First-principles data

## Y2C(10-14) [R-3m] contact on ZnS(110) [F-43m]
r2SCAN+rVV10 with HSE06 band edges results
remark: this method failed a lab check: a barrier's change between two metals on one substrate
n-SBH: 1.41 eV
p-SBH: 2.00 eV